First-principles data

1. gas-phase dissociative ionization e⁻ + RhCp(thf) → Rh(thf)⁺ + Cp + 2 e⁻, thf: tetrahydrofuran: PBE0-D3(BJ)//ωB97X-D3(BJ) (remark: not checked against measurements) thermodynamic threshold (T = 0 K) 9.21 eV
2. gas-phase dissociative electron attachment e⁻ + Ge(SiMe3)Cl3 → GeCl3⁻ + SiMe3: PBE0-D3(BJ)//ωB97X-D3(BJ) (remark: not checked against measurements) thermodynamic threshold (T = 0 K) -0.41 eV
3. gas-phase reaction WO2Cl2 → WO2Cl + Cl: a collision-limit estimate on r²SCAN-D4//PBE0-D3(BJ) (remark: not checked against measurements) maximum possible log10 k∞ at 200 °C, k∞ in s⁻¹ -32.8, maximum possible log10 k∞ at 300 °C, k∞ in s⁻¹ -24.1, maximum possible log10 k∞ at 400 °C, k∞ in s⁻¹ -17.9
4. cubic molybdenum in #229, Ca substituting for Mo at the unstable stacking fault for 1/2[11̄1] slip on (110): PBEsol on r²SCAN geometries (remark: not checked against measurements) segregation energy at the site closest to the fault plane (negative = bound) -0.625 eV
5. the reaction CH2CHCHCH* → CHCHCHCH* + H* on Si-terminated tetragonal MoSi2(112): rev-vdW-DF2 (remark: this method missed its lab check; the surface itself rearranges) reaction barrier measured from the adsorbed reactant 1.50 eV
6. the reaction SiH3N(C(CH3)(NCH3))(CH3)* → SiH2N(C(CH3)(NCH3))(CH3)* + H* on Ru(10-11): optB88-vdW//rev-vdW-DF2 (remark: the same calculation in rev-vdW-DF2 missed its lab check; it probably has a faster way to split; no saddle, as the path falls straight to the products; a reactant or product has no intact minimum) maximum energy along the proposed reaction path, relative to the gas-phase reactant -3.68 eV
7. the 180° domain wall on (11-20) in wurtzite Al0.667Y0.333N, the armchair inversion boundary, one random arrangement of 240 sites: PBEsol on r²SCAN+rVV10 geometries (remark: not checked against measurements) areal energy density of the domain wall 193 mJ/m², mean energy barrier for one-step propagation of a planar domain wall 154 mJ/m²
8. monoclinic ZrO2 in P21/c, Os on Zr's site, net spin 1 μB at charge -3 and 0 μB at charge -4, in a metastable form at charge -4: HISS + one-dimensional multiphonon theory with HSE06 coupling (remark: one charge is never the lowest (negative U); it has rearranged away from the named sites; the repulsion is overstated; such values missed their lab check badly, and real capture can be far faster) electron capture cross section by direct multiphonon emission at 300 K for the defect in charge state -3 9.7e-23 cm²
9. ISF in In₀.₅Ga₀.₅P (zinc blende, random alloy, (111) fault plane), segregation-free: PBEsol on r²SCAN geometries (remark: the same calculation in r2SCAN missed its lab check) γSF 22.5 mJ/m²
10. O adlayer on the Cu(111) surface, simulation cell of 0.9 nm² in the surface plane: r²SCAN+rVV10//rev-vdW-DF2 (remark: the surface itself rearranges; may be too high, as it was run without spin; may be far too high, as forms that rebuild the surface were set aside) adlayer formation energy per adsorbate at 12.2/nm², with gas-phase O₂ as the reference state -1.21 eV
11. an isolated pair of neutral Te and Ba atoms, lowest electronic state found: scalar-relativistic r²SCAN relative energy E_rel of the second-lowest vs. the lowest electronic configuration found at 1.8 Å 0.56 eV, relative energy E_rel of the second-lowest vs. the lowest electronic configuration found at 2 Å 0.34 eV
12. gaseous BCl(OMe)⁺, singlet, cation of: chloro(methoxo)boron: ωB97X-D3(BJ) B partial atomic charge (Hirshfeld) 0.51 e, Cl partial atomic charge (Hirshfeld) 0.21 e, methoxo ligand charge (Hirshfeld) 0.28 e
13. gas-phase dissociation ZnEt2(py)⁺ → ZnEt2 + pyridine⁺, py: pyridine: ωB97M-V//ωB97X-D3(BJ) (remark: not checked against measurements) reaction energy for dissociation at 0 K 2.64 eV
14. cubic aluminum in #225, free-standing [111] nanowire (d = 1.58 nm), 85 atoms in one repeat length: PBEsol on rescaled r²SCAN geometries density of states at the Fermi level 0.475 states/(eV atom)
15. SiO₂(101) surface in the α-cristobalite phase with a silanol number of 4.9 OH/nm² (single silanols), etch step (*O)3Sn(OH) + HF(g) + H2O(g) → (*O)3SnF + H2O(g) + H2O(g) (HF replacing OH, with H2O as the proton's relay; Sn in place of the reacting Si atom), periodic slab with a lateral area of 1.63 nm²: r²SCAN+rVV10 (remark: the saddle covers only a later part of the step) Sn-F distance at the transition state (a bond that the reaction forms) 1.92 Å, O-H distance at the transition state (a bond that the reaction forms, shorter of two) 0.96 Å, O-H distance at the transition state (a bond that the reaction forms, longer of two) 0.97 Å, scissile F–H bond length in the transition structure 1.95 angstrom, scissile O–H bond length in the transition structure 2.82 angstrom, scissile Sn–O bond length in the transition structure 3.40 angstrom
16. In-Ga-Zn oxide (amorphous, 2:1:2 metal atomic ratio), In atom (neighbours O at 2.07, 2.12, 2.13, 2.15 and 2.21 Å; nearest metal Ga at 3.16 Å; 6.45 Å from the defect) at an O vacancy holding one H (charge 0; as H on metal; the missing O was bonded to 1 In, 1 Ga and 1 Zn; nearest metals Ga at 1.8 Å, Zn at 1.9 Å, In at 2.7 Å, Zn at 3.0 Å and Zn at 3.3 Å): HSE06 on r²SCAN geometries (remark: a learned potential made the glass; it may ionize in a larger cell; this form is never the stable one in HSE06) local s spin magnetization inside the PAW sphere 0.005 electrons, p contribution to the atom's net spin in its projector augmented-wave (PAW) sphere 0.004 electrons, d-projected spin population within the atomic PAW sphere 0.001 electrons